First-principles data

With HSE06, we obtain for Cd2ZnTe3 (C2) a calculated band gap of 1.65 eV.

Calculations on the (110) surface plane of magnesium yttrium fluoride MgY₂F₈ (C2/m) (11.0 Å film) with HSE06 yield a calculated band gap of 8.24 eV.

With r²SCAN, we obtain for AuAg₂SiSe₄ (I4̄2m) a calculated band gap of 0.00 eV.

With HISS, we obtain for the Ba-Rh-Pt-Ga compound BaRhPt₂Ga₄ (R3̄m) a calculated band gap of 0.00 eV.

Calculations on the Mg-Zr-Cu compound Mg₃ZrCu₄ (R3̄m) with HISS yield a calculated band gap of 0.00 eV.

Calculations on the (100) surface plane of La-Au-Zn-Al compound LaAu₂ZnAl (I4̄m2) (6.3 Å film) with r²SCAN+SOC yield a calculated band gap of 0.00 eV.

With vdW-DF3-opt2, we obtain for the (112̄0) surface plane of Ba-Sr-Ag compound Ba₂SrAg (R3m) (9.0 Å film) a calculated band gap of 0.00 eV.

With HSE06, we obtain for the (100) surface of Zr6B2CS3 (C2/m) (22.5 Å film) a calculated band gap of 0.00 eV.

With MGGAC, we obtain for CsH₂AsO₄ (Fdd2) a calculated band gap of 5.32 eV.

With PBEsol+DMFT, we obtain for Co3CuO (Pm-3m) a calculated band gap of 0.00 eV.

Calculations on the (100) surface plane of La₂Y₂Ge₂O (I4/mmm) (9.1 Å film) with HSE06 yield a calculated band gap of 0.00 eV.

Calculations on a sheet of ZrS3 (P21/m) (1 layer) with GGA-PBEsol yield a calculated band gap of 0.98 eV. Measurements on bulk ZrS3 (ZrSe3 type, P21/m) find an optical gap of 2.2 eV (optical absorption).